gas-phase ligand exchange between InH2Cl and SiH4 to form InH3 and SiH3Cl
functional: ωB97M-V//ωB97X-D3(BJ)
remark: not checked against measurements
ΔH_rxn at 298 K: 36.3 kJ/mol
Gibbs free energy of the products relative to the reactants at 100 °C and 1 bar: 36.6 kJ/mol
Gibbs free energy of the products relative to the reactants at 200 °C and 1 bar: 36.7 kJ/mol
Gibbs free energy of the products relative to the reactants at 300 °C and 1 bar: 36.7 kJ/mol
Gibbs free energy of the products relative to the reactants at 400 °C and 1 bar: 36.7 kJ/mol

gas-phase ligand exchange between W(CH3)6 and AlCl3 to form W(CH3)5Cl and Al(CH3)Cl2
functional: r²SCAN-D4//ωB97X-D3(BJ)
remark: not checked against measurements
ΔH_rxn at 298 K: -18.4 kJ/mol

exchange reaction CrO2Cl2(g) + SiH3N(CH3)2(g) → CrO2(N(CH3)2)Cl(g) + SiH3Cl(g)
functional: PBE0-D3(BJ)//ωB97X-D3(BJ)
remark: not checked against measurements
ΔH_rxn at 298 K: -69.2 kJ/mol

the gas-phase protolysis Rh(CH3O)2Cl + CH3OH → Rh(CH3O)3 + HCl
functional: PW6B95-D3(BJ)//ωB97X-D3(BJ)
remark: the same calculation in ωB97M-V missed its lab check on transition metals' reaction enthalpies
ΔH_rxn at 298 K: 59.1 kJ/mol

the gas-phase insertion TiCpCl3 + SiF2 → Ti(SiClF2)CpCl2
functional: ωB97M-V//ωB97X-D3(BJ)
remark: this method missed its lab check on transition metals' reaction enthalpies
ΔH_rxn at 298 K: -105.7 kJ/mol
Gibbs free energy of the products relative to the reactants at 100 °C and 1 bar: -35.9 kJ/mol
Gibbs free energy of the products relative to the reactants at 200 °C and 1 bar: -16.2 kJ/mol
Gibbs free energy of the products relative to the reactants at 300 °C and 1 bar: 3.5 kJ/mol
Gibbs free energy of the products relative to the reactants at 400 °C and 1 bar: 23.1 kJ/mol

the gas-phase silylation GeH4 + Si2Cl6 → GeH3SiCl3 + SiHCl3
functional: r²SCAN-D4//ωB97X-D3(BJ)
remark: not checked against measurements
ΔH_rxn at 298 K: -15.6 kJ/mol

gas-phase protonolysis WO2Cl2 + (CH3)2NNH2 → WO2(CH3N(CH3)NH)Cl + HCl
functional: PW6B95-D3(BJ)//ωB97X-D3(BJ)
remark: the same calculation in ωB97M-V missed its lab check on transition metals' reaction enthalpies
ΔH_rxn at 298 K: -4.8 kJ/mol

the gas-phase protolysis Nb(OH)3Cl2 + H2O → Nb(OH)4Cl + HCl
functional: PW6B95-D3(BJ)//ωB97X-D3(BJ)
remark: the same calculation in ωB97M-V missed its lab check on transition metals' reaction enthalpies
ΔH_rxn at 298 K: 14.8 kJ/mol

gas-phase ligand exchange between Nb(CH3O)5 and Zn(C2H5)2 to form Nb(C2H5)(CH3O)4 and Zn(C2H5)(CH3O)
functional: r²SCAN-D4//ωB97X-D3(BJ)
remark: not checked against measurements
ΔH_rxn at 298 K: 69.6 kJ/mol

gas-phase reaction HfCpCl3 + Si(NH2)(OSiH3)3 → Hf(NHSi(OSiH3)3)CpCl2 + HCl, second reactant: a molecular model of an amino group on oxide; surface modeled: silicon oxynitride
functional: r²SCAN-D4//ωB97X-D3(BJ)
remark: not checked against measurements; the new group bends back onto the metal, which a surface may not allow
ΔH_rxn at 298 K: 55.1 kJ/mol

reaction of PtCl2(CO)2 with CH3SH to form Pt(CH3S)Cl(CO)2 and HCl in the gas phase
functional: r²SCAN-D4//ωB97X-D3(BJ)
remark: the same calculation in ωB97M-V missed its lab check on transition metals' reaction enthalpies
ΔH_rxn at 298 K: -5.7 kJ/mol

gas-phase oxidative addition of CH3CH2I to Pt(CH3)2(CO) to form Pt(C2H5)(CH3)2I(CO)
functional: r²SCAN-D4//ωB97X-D3(BJ)
remark: the same calculation in ωB97M-V missed its lab check on transition metals' reaction enthalpies; the path may end in a higher isomer of the product
ΔH_rxn at 298 K: -88.4 kJ/mol

isolated-molecule (gas-phase) reaction Al(CH3CH(CH3)O)(CH3)2 + CH3OH → Al(CH3O)(CH3)2 + CH3CH(CH3)OH
functional: PW6B95-D3(BJ)//ωB97X-D3(BJ)
ΔH_rxn at 298 K: 0.9 kJ/mol

the gas-phase reaction Ru(C2H5)Cp(CO)2 + Si(OH)(OSiH3)3 → Ru(OSi(OSiH3)3)Cp(CO)2 + C2H6, second reactant: a molecular model of a lone silanol; surface modeled: silica
functional: PW6B95-D3(BJ)//ωB97X-D3(BJ)
remark: not checked against measurements
ΔH_rxn at 298 K: -33.4 kJ/mol

reaction of MoBr4 with HCOOH to form Mo(HCOO)Br3 and HBr in the gas phase
functional: r²SCAN-D4//ωB97X-D3(BJ)
remark: the same calculation in ωB97M-V missed its lab check on transition metals' reaction enthalpies
ΔH_rxn at 298 K: 22.1 kJ/mol

the gas-phase ligand exchange Hf(CH3)I3 + Al(CH3)3 → Hf(CH3)2I2 + Al(CH3)2I
functional: PBE0-D3(BJ)//ωB97X-D3(BJ)
remark: not checked against measurements
ΔH_rxn at 298 K: 20.8 kJ/mol